At the DFT (PBE) level, a neutral N vacancy in a sheet of BN (under +1.6% of biaxial strain in its plane, 32-atom cell) shows an electron affinity (EA) of 2.6 eV.

At the revPBE+D3(BJ) level, a sheet of 6R-PbI2 (R-3m) (3 layers) shows an electron affinity (EA) of 3.6 eV.

According to DFT (PBEsol), a sheet of HfSnS4 (C2/m) (3 layers) has an electron affinity (EA) of 6.5 eV.

According to DFT (PBE), In3NPAs (11-20) (P3m1, #156) (6.0 Å thick) has an electron affinity (EA) of 4.3 eV.